According to r2SCAN+D3(BJ)-ATM, the (11-20) face of Al$_{3}$InBAs$_{5}$ (space group R3m) (film 3.9 angstroms in thickness) has a specific surface energy of 0.57 J/m².